First-principles data

Task: estimate the optB88-vdW//rev-vdW-DF2 result for the reaction Al(C2H5)2* + CuI* → Al(C2H5)2I* + Cu* on Al/Cu-terminated θ-CuAl2(101) (remark: the same calculation in rev-vdW-DF2 missed its lab check).
Answer: E_act vs. separately adsorbed reactants 0.06 eV

Task: estimate the rev-vdW-DF2 result for the reaction Mo(CH2CHCH2)Cp(CO)2* + O* → Mo(CH2CHCH2)(CO)2* + cyclo[CH(O)CHCHCHCH]* on Mo(111) (remark: this method missed its lab check; the barrier may be far too high, as the path may not begin at the reactant's lowest pose; only an estimate, as no saddle converged).
Answer: E_act vs. separately adsorbed reactants 1.95 eV

Task: estimate the optB88-vdW//rev-vdW-DF2 result for the surface step AlH3Br* + ZrBr3* → ZrHBr3* + AlH2Br* at the Al-terminated (110) facet of D0_23-type ZrAl3 (remark: the same calculation in rev-vdW-DF2 missed its lab check).
Answer: E_act vs. separately adsorbed reactants 0.14 eV

Task: estimate the RPBE//rev-vdW-DF2 result for the reaction IrF2* + H* → IrF* + HF* on Si-terminated IrSi(011) (axes b < a < c) precovered with 10.2 F per nm² (simulation cell of 1.57 nm² in the surface plane) (remark: the surface itself rearranges; the layer rearranges into a lower form than its reference; an adsorbed state may be short-lived; the layer has a lower arrangement that the search missed; the search may have missed a lower arrangement of the layer; may include a further rebuilding of the surface).
Answer: E_act vs. separately adsorbed reactants 0.72 eV

Q: What does r2SCAN+rVV10//rev-vdW-DF2 give for the reaction Rh(acac)(cod)* + O* → Rh(acac)* + cyclo[CH(O)CH2CH2CHCHCH2CH2CH]* on Rh(100) (acac: acetylacetonate, cod: 1,5-cyclooctadiene) (remark: the same calculation in rev-vdW-DF2 missed its lab check; close to its periodic image, so may depend on the cell's size; only an estimate, as no saddle converged)?
A: The E_act vs. separately adsorbed reactants is 2.38 eV.

Task: estimate the rev-vdW-DF2 result for the reaction Mo(N(CH3)2)2* + H* → Mo(N(CH3)2)* + HN(CH3)2* on Mo/Si-terminated tetragonal MoSi2(110) (remark: this method missed its lab check; the saddle is only one stage's, and another may be higher; DFT didn't follow the whole path).
Answer: E_act vs. separately adsorbed reactants 1.31 eV

Task: estimate the RPBE//rev-vdW-DF2 result for AlH(CH3)2* + CuI* -> AlH(CH3)2I* + Cu* on Al/Cu-terminated η2 CuAl (001) (lattice parameters b < c < a).
Answer: E_act vs. separately adsorbed reactants 1.04 eV

Task: estimate the r2SCAN+rVV10//rev-vdW-DF2 result for the reaction Ir(EtCp)(cod)* + H* → Ir(cod)* + EtCpH* on Ir(100) (EtCpH: 1-ethylcyclopentadiene, cod: 1,5-cyclooctadiene) (remark: the same calculation in rev-vdW-DF2 missed its lab check; the path may rise further; only an estimate, as no saddle converged).
Answer: E_act vs. separately adsorbed reactants 0.39 eV

Q: What does r2SCAN+rVV10//rev-vdW-DF2 give for the reaction Co(iPr-amd)2* + O* → Co(CH3CH(CH2)NC(CH3)NCH(CH3)CH3)(iPr-amd)* + OH* on Co(0001) (iPr-amd: N,N'-diisopropylacetamidinate) (remark: the same calculation in rev-vdW-DF2 missed its lab check; its magnetic state may differ from rev-vdW-DF2's)?
A: The E_act vs. separately adsorbed reactants is 0.92 eV.

Task: estimate the r2SCAN+rVV10//rev-vdW-DF2 result for the reaction CHCHCHCHCHO* + O* → CHCHCHCHCO* + OH* on Pt(111) (remark: the same calculation in rev-vdW-DF2 missed its lab check).
Answer: E_act vs. separately adsorbed reactants 1.38 eV

Task: estimate the RPBE//rev-vdW-DF2 result for the reaction Hf(MeCp)(NH2)* + H* → Hf(NH2)* + MeCpH* on Hf/N-terminated HfN(100) (MeCpH: 1-methylcyclopentadiene) (remark: only an estimate, as no saddle converged).
Answer: E_act vs. separately adsorbed reactants 3.22 eV

Task: estimate the RPBE//rev-vdW-DF2 result for the reaction Ru(CH2CHCH2)2(cod)* + O* → Ru(CH2CHCH2)(CH2CHCH)(cod)* + OH* on Ru(0001) precovered with 7.5 O per nm² (1.59 nm² cell, cod: 1,5-cyclooctadiene).
Answer: E_act vs. separately adsorbed reactants 1.39 eV